Calculated properties

Within LDA, a nanosheet of SnSeS (remark: doubtful: the cell and its end members may not have kept one structure) is found to have an E_mix (reference: SnS2 and SnSe2 sheets of the same type) of 5.528 meV atom⁻¹.